DFT results

According to PET-OMat-S (machine-learned potential), TiWRuNi (F-43m) has an enthalpy of formation of -0.1 eV per atom.
At the LDA level, RbO3I (R3m, rhombohedral) (remark: doubtful: it includes the strain energy of another functional's geometry) shows an enthalpy of formation of -1.2 eV per atom.
At the GGA-PBEsol level, Cr3W intermetallic (Fm-3m, cubic) shows an enthalpy of formation of 0.1 eV per atom.
According to PW91, LaPd2 intermetallic (P6/mmm, hexagonal) has an enthalpy of formation of -0.8 eV per atom.
According to rSCAN, Sc4SN3 (Pm-3m, cubic) (remark: doubtful: it includes the strain energy of another functional's geometry) has an enthalpy of formation of -1.9 eV per atom.
When AlSb (F-43m) is measured, the formation enthalpy is -50.2 kJ/mol (zincblende, 300 K). At the PET-OMAD-S+D3(BJ) (machine-learned potential) level, aluminium antimonide shows an enthalpy of formation of 0.0 eV per atom.
At the r²SCAN level, silver tetraiodomercurate(II) (P-42m, tetragonal) shows an enthalpy of formation of -0.5 eV per atom.
At the LAK level, Ti2RuAl5 intermetallic (P4/mmm, tetragonal) (remark: doubtful: it includes the strain energy of another functional's geometry) shows an enthalpy of formation of -0.4 eV per atom.